{"formula": "CrTiN", "sg": "P4/nmm", "xc": "r²SCAN", "formation energy per atom [eV per atom]": -1.24}
{"formula": "NaFeI₄", "sg": "I4̄", "xc": "r2SCAN+U+rVV10", "site magnetic moment (max.) [μB]": 3.84, "Js [T]": 0.00, "energy by which FM order is favored over the best competing order [meV per magnetic atom]": -8}